{"compound": "rhombohedral Ga2NiBa", "space_group": "No. 166", "system": "(11-20) surface, 10.4 Å slab", "method": "HSE06", "remark": "doubtful", "near-Fermi-level density of states (DOS, window half-width ≈ 0.2 eV) [states/eV per atom]": 0.680}
{"compound": "Au2ScMg", "system": "(110)-oriented film, approx. thickness 9 Å, Ag instead of the outermost Au", "method": "r2SCAN", "near-Fermi-level density of states (DOS, window half-width ≈ 0.2 eV) [states/eV per atom]": 0.571}
{"compound": "orthorhombic V2TiC2", "space_group": "No. 71", "system": "(010) surface, 6.0 Å slab", "method": "r2SCAN", "near-Fermi-level density of states (DOS, window half-width ≈ 0.2 eV) [states/eV per atom]": 0.667}
{"compound": "InAu2Ni", "system": "(100)-oriented film, ~8 Å thick ({110} of the parent tetragonal lattice), outermost In replaced by Sn", "method": "vdW-DF-C09", "remark": "doubtful", "near-Fermi-level density of states (DOS, window half-width ≈ 0.2 eV) [states/eV per atom]": 0.481}